reaction W(CH3NCH2)(N(CH3)2)* → W(N(CH3)2)* + CH3NCH2* on W(110)
functional: RPBE//rev-vdW-DF2
activation energy from the adsorbed reactant: 1.14 eV

InGaZnO₄ in the amorphous state, Ga atom (bonded to 5 O; 3.18 Å from the defect) at interstitial H (charge -1; as H on metal; nearest metals Ga at 1.6 Å, Zn at 2.9 Å, Ga at 3.2 Å, In at 3.2 Å and Ga at 3.3 Å)
functional: DFT-r2SCAN
remark: such values missed their lab check; a learned potential made the glass; usually not the lowest form at this charge
⁷¹Ga quadrupolar coupling constant C_Q: -20.1 MHz
EFG asymmetry parameter η: 0.84

monoclinic ZrO2 (P21/c), interstitial H, charge +1, no free-carrier scattering, 1e20 defects/cm³, averaged over directions
functional: PBEsol (partly with r2SCAN force constants) + T-matrix and Boltzmann transport
remark: the same calculation in r2SCAN missed its lab check on dopants that give free carriers; the defect's scattering is probably a little low; the host's anharmonic force constants fit less well than usual
lattice thermal conductivity κ_L at 300 K with the defect modeled as a massless force-constant perturbation: 10.3 W/(m·K)

pair of bare Ru(0001) and, as its reference, amorphous HfO₂ with 6.7 OH/nm², initial uptake of MoO2Cl2 after the inhibitor (dimethylamino)trimethylsilane (100 Pa; a full layer wherever it stays), P_prec = 10 Pa
functional: transition-state theory on rev-vdW-DF2//r2SCAN+rVV10 (no better than guessing on published processes)
remark: this method missed its lab check on sticking probabilities; first steps on ideal surfaces, not a film's selectivity; one patch of a glass that a learned potential made; this approach missed its lab check on selectivity; uptake on Ru(0001) is rough
log10[uptake rate on Ru(0001) / uptake rate on HfO₂] at 250 °C: 2.7

Zr₂Al₂O₇ in the amorphous state, reaction Al-O + HF → Al-F + H-O of one molecule with one Al-O bond, at one 1.76 Å bond selected for low product energy, attacked Al coordinated by 4 O, leaving O by 3 Al, Al–O–Al angles of 116° and 141° to the breaking bond
functional: PBE0-D3(BJ) on r2SCAN+rVV10 geometries
remark: a learned potential made the glass; the molecule splits at another bond first; the attacked bond doesn't fully break
calculated zone-center band gap of the reacted supercell: 6.12 eV

ethanethiol adsorbed on clean GaN(10-10), associative (non-dissociative) adsorption at 1.01 nm⁻²
functional: RPBE-D3//r2SCAN+rVV10
remark: not checked against measurements; at best metastable, as a reacted form is lower in r2SCAN+rVV10
adsorption energy (negative if bound): -1.18 eV

V_O defect in the interface region of a-HfO₂ on a-Al₂O₃, d = 0.5 Å from interface 2 into a-HfO₂, first shell 1 Al / 3 Hf
functional: DFT-HSE06
remark: one site in one model
spin-only total magnetic moment of the supercell, charge state -2: 0.00 Bohr magnetons
shortest Al-Hf internuclear distance across the vacancy with the defect in charge state -2: 2.94 Å

layer-ordered wurtzite AlN with In on 8.33% of cation sites, all in every second (0001) cation layer, unstrained Al₄₄In₄N₄₈ supercell
functional: r2SCAN+rVV10
ε_11^S (static, ⊥ c): 8.08
ε_zz (static, z ∥ c) at constant strain: 9.43

a-In–Ga–Zn–O with cation ratio In:Ga:Zn = 1:2:1, O atom (neighbours Ga at 1.84 Å (which has 4 O), Ga at 1.89 Å (4 O), In at 2.17 Å (5 O); 2.66 Å from the defect) at an O vacancy (charge 0; the missing O was bonded to 3 Ga; nearest metals Ga at 1.6 Å, Ga at 1.6 Å, Ga at 2.4 Å, Ga at 3.2 Å and Zn at 3.4 Å), 1 eV broadening applied, energy calibrant: measured ZnO peak
functional: LAK with a full core hole on r2SCAN geometries
remark: such values missed their lab check; a learned potential made the glass
O K-edge XAS peak position (5th of 5 peaks): 546.0 eV

wurtzite AlN with Zn on 8.33% of the cation sites and Ti on 8.33% of the cation sites, (0001) film at -3% biaxial strain, one quasi-random Al40Zn4Ti4N48 cell
functional: r2SCAN+rVV10
remark: not checked against measurements
ε_11^S (static, ⊥ c): 8.36
ε_zz (static, z ∥ c) at constant strain: 10.41

Ti₂AlN (P6₃/mmc), diffusion of interstitial Co
functional: HSE06 on r2SCAN geometries
remark: not checked against measurements; a hybrid on so coarse a k-mesh is unreliable in a metal
in-plane migration barrier, (001) plane: 0.43 eV

the gas-phase ligand exchange Ir(acac)(CO)2 + SiH2I2 → IrI(CO)2 + SiH2IOC(CH3)(CHC(CH3)(O)), acac: acetylacetonate
functional: transition-state theory with Eckart tunneling on r2SCAN-D4//ωB97X-D3(BJ)
remark: not checked against measurements
log10 rate constant (cm3 molecule-1 s-1, 100 °C, high-P limit): -26.6
log10 rate constant (cm3 molecule-1 s-1, 200 °C, high-P limit): -24.3
log10 rate constant (cm3 molecule-1 s-1, 300 °C, high-P limit): -22.8
log10 rate constant (cm3 molecule-1 s-1, 400 °C, high-P limit): -21.7

gaseous MoCl4(NEtMe), name: tetrachloro(ethylmethylamido)molybdenum
functional: binary-encounter-Bethe (BEB) theory on Hartree-Fock orbitals with an ωB97M-V threshold
remark: not checked against measurements; its ionization threshold is unsure; Hartree-Fock's electronic state may differ from DFT's
σ_max (total electron-impact ionization): 25.7 Å²
E(σ_max) for electron-impact ionization: 74 eV

Cl–Cs pair (neutral atoms, isolated), lowest-lying state found, central collision (b = 0), energy in the centre-of-mass frame
functional: scalar-relativistic ωB97M-V
remark: not checked against measurements
minimum approach distance at an energy of 1 eV: 2.029 Å
minimum approach distance at an energy of 3 eV: 1.942 Å
minimum approach distance at an energy of 10 eV: 1.746 Å
minimum approach distance at an energy of 30 eV: 1.475 Å
minimum approach distance at an energy of 100 eV: 1.160 Å
minimum approach distance at an energy of 300 eV: 0.861 Å

Si (Fd-3m), Lomer edge dislocation, Burgers vector 1/2⟨110⟩, line along ⟨110⟩, glide plane (001), core structure: 5/7 ring, dipole array with cores 19 Å apart
functional: DFT-r2SCAN
remark: not checked against measurements; the crystal between the cell's cores is strongly sheared
dislocation energy per unit length, including core and elastic contributions: 1.163 eV/Å
Kb²/4π: 0.675 eV/Å
volume change per unit length of dislocation: 2.2 Å³/Å

β-Si3N4(0001) with 6.0 NH2 and 6.0 NH per nm², Si atom (bonded to 4 Cl, and to N of the surface) of intact adsorbed SiCl4, coverage 0.67 per nm²
functional: HSE06 ΔSCF on r2SCAN+rVV10 geometries
remark: not checked against measurements
Si 2p3/2 core-level shift with respect to Si bound to 4 Cl atoms in gaseous SiCl₄: -2.85 eV

CH₃C(CH₂)(CH₃)N* → CH₃C(CH₃)N* + CH₂* on Mo(110)
functional: optB88-vdW//rev-vdW-DF2
remark: the same calculation in rev-vdW-DF2 missed its lab check
activation energy from the adsorbed reactant: 0.57 eV

H₃PO₄-assisted Si(NH₂)₃-NH₂ + H2O reaction (aqueous Si–N cleavage, silicon nitride cluster model), associative pathway, 3 additional explicit waters, etchant concentration 1 mol/L
functional: ωB97M-V/SMD//B3LYP-D4
remark: this method missed its lab check
relative electronic energy of intermediate 3 (adduct, separated reactants as zero): -161.9 kJ mol⁻¹
E_el(TS4, Si–N cleavage) − E_el(separated reactants): -109.6 kJ mol⁻¹
electronic energy ΔE of the product complex referenced to the free reactants: -219.5 kJ mol⁻¹

wurtzite zinc monoxide (P6₃mc), V(Zn), total magnetization (μB): 2 for q = 0, 1 for q = -1
functional: DFT-HSE06
remark: such values missed their lab check
ΔE_rel at q = 0, initial geometry q = -1: 0.53 eV
Huang–Rhys S of the final charge state 0 after a vertical transition at the geometry of charge state -1: 16
effective vibrational quantum ħΩ at charge 0 along the generalized coordinate Q between charge states 0 and -1: 25 meV
ΔE_rel at q = -1, initial geometry q = 0: 0.73 eV
Huang–Rhys S of the final charge state -1 after a vertical transition at the geometry of charge state 0: 20
effective vibrational quantum ħΩ at charge -1 along the generalized coordinate Q between charge states 0 and -1: 31 meV

titanium trialuminide (I4/mmm), Li(Al), lowest-energy inequivalent site
functional: DFT-r2SCAN
remark: not checked against measurements
solution energy of Li relative to bulk Li and bulk Al: 1.24 eV

the reaction Ir(Me-amd)(CO)* → Ir(CO)* + Me-amd* on Ir(111), Me-amd: N,N'-dimethylacetamidinate
functional: harmonic transition-state theory on rev-vdW-DF2
remark: this method missed its lab check on barriers
log10 of the forward rate constant in s⁻¹ at 200 °C: 11.0
log10 of the forward rate constant in s⁻¹ at 300 °C: 11.5
log10 of the forward rate constant in s⁻¹ at 400 °C: 11.8
log10 of the reverse rate constant in s⁻¹ at 300 °C, per site at unit coverages: 11.9

B-ditantalum pentoxide (C2/c), Hf(Ta), at the chemical-potential limit giving the lowest formation energy, Δμ(Hf) = -9.21 eV, Δμ(Ta) = -8.07 eV (elemental references)
functional: r2SCAN with HSE06 band edges
remark: not checked against measurements
formation energy in the +1 charge state with the Fermi level at the valence band maximum: 1.47 eV
formation energy in the -1 charge state with the Fermi level at the valence band maximum: 3.00 eV
defect formation energy at mid-gap: 0.63 eV

clean RuAl(110) slab, surface Ru atom (bonded to 6 Al and 4 Ru, and to C and Si of the adsorbate; 0.2 Å above the adsorbate-free surface's top heavy atom) beside reacted SiMe3Cl (split into C2H6Si (on Ru), CH3 (on Ru) and Cl (on Al and Ru)), adsorbed at an areal density of 1.00/nm²
functional: r2SCAN+rVV10
remark: other products may be lower
shortest Ru–Al bond length: 2.60 Å
largest bond length d(Ru–Al): 2.79 Å
minimum Ru–Ru bond length: 2.81 Å
Ru-Ru bond length (max): 3.14 Å
length of the Ru-C bond to the adsorbed species: 2.20 Å
length of the Ru-Si bond to the adsorbed species: 2.37 Å

gas-phase reaction Si(NEtMe)4 → Si(NHMe)(NEtMe)3 + C2H4
functional: ωB97M(2)//PBE0-D3(BJ)
remark: not checked against measurements
heat of reaction at 298 K (ΔH, negative if exothermic): 83.9 kJ mol⁻¹

Si–O bond cleavage in Si(OSiH₃)₃-OSiH₃ (a cluster model of SiO₂) by HF in aqueous solution, associative pathway, 3 additional explicit waters, etchant concentration 1 mol/L
functional: ωB97M-V/SMD//B3LYP-D4
remark: this method missed its lab check; the change with temperature is unreliable
activation free energy at 80 °C (largest rise from the reactants or any earlier minimum): 77.4 kJ mol⁻¹
log10(k_Eyring/s⁻¹) per bond at 80 °C with 1 mol/L etchant: 1.4

gaseous Ni(OH)(Me-amd), name: (N,N'-dimethylacetamidinato)(hydroxo)nickel
functional: ωB97M-V//ωB97X-D3(BJ)
remark: not checked against measurements
ionisation energy (vertical): 7.76 eV

gaseous CoO2, name: cobalt dioxide
functional: B2GP-PLYP-D3(BJ)//ωB97X-D3(BJ)
remark: not checked against measurements; a ground state's spin is unsure; lacks the spin-orbit correction
adiabatic ionization energy (AIE) including structural rearrangement of the cation: 9.61 eV

a-Al₂O₃ (7.2 OH/nm²), reaction O-H* + Mo(PhEt)2 → O-Mo(PhEt)(PhEt·H)* (Mo(PhEt)2 = bis(ethylbenzene)molybdenum) at a full inhibitor layer of bis(dimethylamino)dimethylsilane (bound by SiMe2(NMe2)2 + H* → SiC4H12N* + C2H7N; 1.8 per nm²), 1.11 nm² surface unit cell
functional: rev-vdW-DF2//r2SCAN+rVV10
remark: not checked against measurements; a spectator ligand has slipped on or left its metal; an unconfirmed saddle; one patch of a glass that a learned potential made; the slab has a lower form
transition-state energy referenced to the reactants at infinite separation: 2.52 eV
TS energy on the inhibited surface relative to that on the uninhibited surface, each at its best site: 2.05 eV

amorphous TiO2 with 4.1 OH per nm², reaction O-H* + RuCpEt(CO)2 → O-RuEt(CO)2* + CpH (RuCpEt(CO)2 = dicarbonyl(cyclopentadienyl)(ethyl)ruthenium), 1.46 nm² cell, gas at 10 Pa
functional: transition-state theory on HSE06-D3(BJ)//r2SCAN+rVV10
remark: r2SCAN+rVV10 missed its lab check on sticking probabilities; a higher saddle may lie on the way; one patch of a glass that a learned potential made; with estimated vibrations
log10 of the rate constant from the adsorbed state in s⁻¹ at 250 °C: -0.1

reaction cyclo[CH(SiH2)CHCHCHCH]* → cyclo[CH(SiH)CHCHCHCH]* + H* on Si-terminated TiSi(210) (axes b < c < a)
functional: RPBE//rev-vdW-DF2
remark: not checked against measurements
surface reaction energy ΔE, each adsorbate in its own cell: 0.11 eV

4H-carborundum (P6₃mc), Nb(Si), 4H polytype, charge +1, on the Si site with 4 C at 1.88 to 1.89 Å, atom: C with 3 Si at 1.88 to 1.89 Å and 1 Nb at 2.02 Å, 2.0 Å from the defect
functional: r2SCAN ΔSCF
remark: such values missed their lab check
C 1s binding energy shift with respect to the corresponding site in the pristine bulk: 0.27 eV
C 1s core-level shift with respect to the site-averaged pristine bulk value: 0.25 eV
C 1s initial-state CLS vs. the equivalent site in defect-free bulk: 0.50 eV
core-hole screening component of the carbon 1s XPS chemical shift vs. the same crystallographic site in the defect-free crystal: -0.23 eV

MoP (P-6m2), free-standing 3.98 nm thick (0001) film, 25 atomic layers, both faces Mo-terminated, 300 K, current along [1-100]
functional: RPBE on rescaled r2SCAN geometries
remark: not checked against measurements
Sharvin conductance per unit width with E_F shifted by -0.2 eV: 30.0 G₀/nm
Sharvin conductance per unit width with E_F shifted by -0.1 eV: 30.8 G₀/nm
Sharvin conductance per unit width with E_F shifted by +0.1 eV: 28.9 G₀/nm
Sharvin conductance per unit width with E_F shifted by +0.2 eV: 28.2 G₀/nm